r²SCAN ΔSCF on r²SCAN+rVV10 geometries run on (2×1)-reconstructed Ge(100) surface with one Ge–SH and one Ge–H per dimer, all Ge–SH on the same side of the row, Cl atom (in Cl3Ti; bonded to Ti; accepting an H bond from S; one of 3 alike) of the adsorbed product of the step S-H* + TiCl4 → S-TiCl3* + HCl, coverage 0.78 per nm² (remark: not checked against measurements; the product may have lower forms) finished: initial-state part of the Cl 2p3/2 shift (relative to Cl bonded to Ti in gaseous TiCl4) = -0.20 eV
LAK on r²SCAN geometries run on amorphous phase of In-Ga-Zn-O with 1:1:2 cation stoichiometry, O atom (bonded to 1 Ga and 2 Zn; 2.91 Å from the defect) at an O vacancy holding one H (charge +1; as H on metal; the missing O was bonded to 2 Ga and 1 Zn; nearest metals Ga at 1.8 Å, Zn at 2.2 Å, Ga at 2.9 Å, Zn at 3.1 Å and Zn at 3.2 Å) (remark: such values missed their lab check; a learned potential made the glass; includes a lasting rearrangement of the glass; the sign means little, as η is near 1) finished: quadrupole coupling C_Q of ¹⁷O = -4.81 MHz
r²SCAN + T-matrix run on zinc indium gallium oxide ZnInGaO4 (R3m), vacancy on O's site, ordered model, (3 Ga + 1 Zn)-coordinated O site, charge +2 (remark: not checked against measurements; the defect's scattering is probably a little low; a charged defect's resonance can depend on the cell's size; the change in the bonds probably reaches beyond the atoms calculated; the real, disordered material conducts heat much less well; a lower structure may have been missed; this charge state may not be the stable one) finished: lowest resonant phonon-scattering frequency (sharp or broad, from the scattering phase shifts) = 2.6 THz
PBE0-D3(BJ)//ωB97X-D3(BJ) run on gas-phase dissociative electron attachment e⁻ + Ni(OH)(dmap) → Ni(dmap) + OH⁻, dmap: 1-dimethylamino-2-propoxo (remark: not checked against measurements) finished: thermochemical threshold energy at 0 K = 2.56 eV